Simulation summary

Formula & Symmetry & Case & Functional & Remark & Magnetic moment [μ_B/atom] \\
\hline
WVO5 & P4/n & - & DFT (PBEsol) & - & 0.1 \\
(11-20)-oriented MoNbCr2N4 surface & P3m1 & 5.6 Å slab & DFT (PBEsol) & doubtful & 0.1 \\